CdF2(110) slab (P4_2/mnm), 7.2 Å thick film; DFT-PBEsol; electron affinity: 5.53 eV [measured: CdF2 (fluorite, Fm-3m): electron affinity = 4 eV (single crystal, photoemission yield)]